DFT results

hydroxyl-terminated wurtzite ZnO(0001) with bridging OH at a surface density of 5.6 nm⁻², surface Zn atom (bonded to 3 O, and to O of the adsorbate; 1.4 Å below the adsorbate-free surface's top heavy atom; one of 2 alike) beside reacted acetylacetone (enol) (split into C5H7O2 (on Zn) and H (on O)), coverage 0.92 per nm² by r2SCAN ΔSCF on r2SCAN+rVV10 geometries (remark: the slab has an unscreened polarization field; other products may be lower) => Zn 2p3/2 XPS shift due to final-state effects, measured from the substrate's own peak 0.09 eV
AlMe2Cl adsorbed on fluorinated anatase TiO2(101), with 5.2 terminal F and 5.2 bridging F per nm², coverage 0.86 per nm², intact by ωB97M-V//r2SCAN+rVV10 (remark: not checked against measurements; counts from the monomer, though the vapour can be largely dimers; a bond of the surface opens) => E_ads (negative for stable adsorption) -0.76 eV
amorphous InGaZnO4 with a low mass density of 4.75 g cm⁻³, O atom (bonded to 1 In, 1 Ga and 1 Zn; 3.41 Å from the defect) at interstitial H (charge -1; as H on metal; nearest metals Ga at 1.5 Å, In at 3.0 Å, Ga at 3.2 Å, Ga at 3.4 Å and Ga at 3.5 Å) by LAK on r2SCAN geometries (remark: such values missed their lab check; a learned potential made the glass; usually not the lowest form at this charge; the sign means little, as η is near 1) => nuclear quadrupole coupling constant C_Q of ¹⁷O -3.50 MHz
amorphous In-Zn-O with In:Zn = 2:1, Zn atom (neighbours O at 1.93, 2.01, 2.03, 2.11 and 2.38 Å; H at 1.89 Å; nearest metal Zn at 2.76 Å; 1.89 Å from the defect) at interstitial H (charge 0; as H on metal; nearest metals Zn at 1.8 Å, Zn at 1.9 Å, Zn at 2.4 Å, In at 2.6 Å and In at 2.9 Å) by HSE06 on r2SCAN geometries (remark: a learned potential made the glass; the structure isn't a minimum in HSE06; the isotropic part lacks core polarization; this form is never the stable one in HSE06) => ⁶⁷Zn isotropic hf coupling -32.1 MHz, ⁶⁷Zn hyperfine principal value (smallest in magnitude) -22.3 MHz, intermediate-magnitude principal component of the zinc-67 hyperfine interaction -32.1 MHz, ⁶⁷Zn hyperfine coupling Azz (largest-magnitude principal value) -42.0 MHz
elementary step Al(CH3)I* + * → AlI* + CH3* on Al-terminated Al3Ta(110) by harmonic transition-state theory on RPBE//rev-vdW-DF2 (remark: the surface itself rearranges; the saddle has no imaginary mode on a rigid slab) => log10 of the reverse rate coefficient in s⁻¹ per surface site at 300 °C, for unit coverages of the reacting species 9.5
F⁻-mediated Ge–Ge scission of Ge(SiH3)2(OH)-GeH3 (a cluster representing SiGe) in aqueous medium, 3 further explicit waters, etchant at 1 mol/L, direct path with no adduct by PBE0-D3(BJ)/SMD//B3LYP-D4 (remark: this method missed its lab check; ωB97M-V's barriers for Ge and SiGe are far above those from measured etch rates) => ΔG‡ at 25 °C (maximum rise in G from the reactants or any prior minimum) 130.8 kJ mol⁻¹, decadic logarithm of the Eyring–Polanyi rate per bond in s⁻¹ at 25 °C with etchant at 1 mol dm⁻³ -10.1
polar orthorhombic (Pca21) HfO2 with Mg on 3.12% of the cation sites and compensating vacancies on 1.56% of the O sites, (111) film at +1% biaxial strain, one quasi-random Hf31MgO63 cell, single domain, axis 1 the long one and 3 along the polarization as counted from fluorite by PBEsol (remark: not checked against measurements) => piezoelectric stress coefficient e33 -1.16 C m⁻², piezoelectric stress coefficient e31 -1.74 C m⁻², piezoelectric stress coefficient e32 -1.41 C m⁻², piezoelectric stress coefficient e15 -0.29 C m⁻², piezoelectric stress coefficient e24 0.64 C m⁻²
wurtzite GaN (P63mc), magnesium replacing gallium, charge -1, no free-carrier scattering, 1e20 defects/cm³ by r2SCAN + T-matrix and Boltzmann transport (remark: this method missed its lab check on dopants that give free carriers) => average phonon-defect scattering rate at 1 THz due to the mass difference only 0.018 ns⁻¹, average phonon-defect scattering rate at 1.5 THz due to the mass difference only 0.092 ns⁻¹, average phonon-defect scattering rate at 2 THz due to the mass difference only 0.28 ns⁻¹, average phonon-defect scattering rate at 3 THz due to the mass difference only 1.4 ns⁻¹, average phonon-defect scattering rate at 4 THz due to the mass difference only 4.9 ns⁻¹, average phonon-defect scattering rate at 6 THz due to the mass difference only 37 ns⁻¹
reaction Ti(CH3CH(CH3)O)3(NH2)* + H* → Ti(CH3CH(CH3)O)2(NH2)* + CH3CH(CH3)OH* on N/Ti-terminated TiN(100) by harmonic transition-state theory on r2SCAN+rVV10//rev-vdW-DF2 (remark: the same calculation in rev-vdW-DF2 missed its lab check on barriers; the saddle is only one stage's, and another may be higher; DFT didn't follow the whole path) => log10 of the forward reaction rate per site in s⁻¹ at unit coverages and 200 °C -10.7, log10 of the forward reaction rate per site in s⁻¹ at unit coverages and 300 °C -6.4, log10 of the forward reaction rate per site in s⁻¹ at unit coverages and 400 °C -3.3, log10 of the reverse rate coefficient in s⁻¹ per surface site at 300 °C, for unit coverages of the reacting species 9.5
clean W(110), reaction HfCp(NMe2)3 → C11H22HfN3* + H* (by C-H scission; HfCp(NMe2)3 = (cyclopentadienyl)tris(dimethylamido)hafnium) at a full inhibitor layer of trimethoxy(phenyl)silane (bound by SiPh(OMe)3 → SiC9H13O3* + ½ H2; 1.3 per nm²), 1.48 nm² cell, gas at 10 Pa by transition-state theory on rev-vdW-DF2//r2SCAN+rVV10 (remark: not checked against measurements; with estimated vibrations) => activation energy for reaction out of the adsorbed state from the Arrhenius equation at 250 °C 0.72 eV, log10[k(250 °C)/s⁻¹] for the adsorbed precursor state reacting 1.2, log10 of the reactive sticking coefficient at 250 °C -9.0
Si(111) surface covered with adsorbed hydrogen, neutral Bi atom on Si's site, 1.15 nm² cell by r2SCAN+rVV10 => average distance from the bismuth atom in the uppermost atomic layer to the host atoms bonded to it 2.62 Å, mean Bi–host bond distance with Bi in the 2nd atomic layer 2.63 Å, average bismuth–host bond length (bismuth in the third atomic layer) 2.64 Å, mean length of the Bi atom's bonds to the host (in the fourth atomic layer) 2.62 Å, mean length of the Bi atom's bonds to the host (in the eighth atomic layer) 2.62 Å, mean length of the Bi atom's bonds to the host (in the top atomic layer, without that site's H) 2.66 Å
fcc Cu(111) / Zr-terminated CrB-type ZrSi(010) junction, listed from the bottom up, matched at 15:6 surface cells, strained by up to 1.5%, close-packed rows parallel by PBEsol + Landauer transport (remark: the same calculation in r2SCAN missed its lab check on sharp joins of pure metals; an idealized interface) => RA product 3.89 fΩ m², mean electron reflection probability for incidence from the lower Cu 84.8 %, average reflection probability of electrons arriving from the overlying ZrSi 46.7 %, Landauer conductance per unit area 0.1689 ×10¹⁵ S/m²
the aqueous equilibrium [CeF(H2O)7]²⁺ + F⁻ ⇌ [CeF2(H2O)6]⁺ + H2O by r2SCAN-D4/SMD//B3LYP-D4 with 12 explicit outer waters (remark: the same calculation in ωB97M-V/SMD missed its lab check; the method's mean absolute error on like measurements is 1.9 log units; a structure keeps a stray imaginary mode; Ce's f orbital was held fixed, which can move it by several kJ/mol) => log stability constant (log₁₀ K) at 25 °C 4.5
bare Cu(111), reaction benzotriazole → C6H4N3* + H* (by N-H scission), 0.88 nm² cell by optB88-vdW//r2SCAN+rVV10 (remark: r2SCAN+rVV10 missed its lab check on barriers) => reaction barrier from the adsorbed state 0.85 eV, transition-state energy referenced to the reactants at infinite separation -0.03 eV
dissociative electron ionisation of an isolated LaHCl2 molecule into LaCl2⁺, atomic hydrogen and 2 outgoing electrons by CCSD(T)//ωB97X-D3(BJ) (remark: not checked against measurements) => thermochemical threshold Eth(0 K) 8.84 eV
gaseous Si(NH3), name: amminesilicon by ωB97M-V without VV10//ωB97X-D3(BJ) => electric dipole moment 5.21 D
clean Ag(111), ordered monolayer of the thiol C6H6S (R-SH → RS* + ½ H2, R = phenyl), 3.97 molecules per nm², 2 per cell by r2SCAN+rVV10 on rev-vdW-DF2 geometries (remark: not checked against measurements; without the metal adatoms that real thiolates bind) => energy change per molecule on reaction of the gas with the uncoated surface (negative if energy is released) -1.18 eV
triclinic ordered GeSe0.75S0.25 (P-1), fluorine in an interstitial position, an ordered alloy, in the growth that favours it most, with chemical potentials relative to the elements of -3.34 eV for F by r2SCAN+rVV10 with HSE06 band edges (remark: a lower state may be missing; not checked against measurements) => formation energy at the VBM for charge state +1 0.18 eV, formation energy at the VBM for charge state 0 1.15 eV, formation energy at the VBM for charge state -1 1.83 eV, E_form (EF at midgap) 0.91 eV
5-layer stack of BN in Ab Bc Cb Ac Ca stacking, sites lettered from the bottom, anions in capitals by LDA (remark: not checked against measurements) => ΔV (electrostatic potential averaged over atomic sites, layer 2 − layer 1, counted from the bottom) 161.3 mV, ΔV (electrostatic potential averaged over atomic sites, layer 3 − layer 2, counted from the bottom) 0.1 mV, ΔV (electrostatic potential averaged over atomic sites, layer 4 − layer 3, counted from the bottom) -143.3 mV, ΔV (electrostatic potential averaged over atomic sites, layer 5 − layer 4, counted from the bottom) -19.6 mV
electron-impact ion-pair formation from gas-phase MoF4Cl giving MoF4⁺ and Cl⁻ by CCSD(T)//ωB97X-D3(BJ) (remark: not checked against measurements; some of this molecule's thresholds have a large triples correction) => thermochemical threshold Eth(0 K) 8.65 eV
individual Zr atom on a substrate-free, vacancy-free h-BN single layer, where it lands by r2SCAN+rVV10 (remark: this method missed its lab check) => distance from the sheet's mid-plane 2.16 Å
enol form of acetylacetone adsorbed on the clean InP(110) surface, coverage 0.68 per nm², intact by r2SCAN+rVV10 => Q_Bader(adsorbate), net -0.02 e, adsorbate-induced shift of the vacuum level -0.98 eV
(2×1)-reconstructed Si(100) surface with each dimer atom capped by one Cl, Br atom (in Br3Hf; bonded to Hf; one of 3 alike) of reacted HfBr4 (split into Br3ClHf (with Cl from the slab, with no bond to the surface) and Br (on Si)), coverage 0.85 per nm² by HSE06 ΔSCF on r2SCAN+rVV10 geometries (remark: not checked against measurements; other products may be lower) => Br 3d5/2 binding energy shift relative to Br bonded to Hf in gas-phase HfBr4 -0.87 eV
SiOCN glass (H atomic fraction 11%, model stoichiometry Si40O40N18C10H14), reaction Si-N + NH3 → Si-NH2 + H-N of one molecule with one Si-N bond, at the bond with the lowest transition state found by r2SCAN+rVV10 (remark: barely checked against measurements; the glass is a bond-switching model; probably about 0.2 eV too low, to judge by coupled cluster on molecules; includes the molecule's move from another atom, where it may react more easily) => transition-state energy above the molecule's lowest state beside the bond 0.73 eV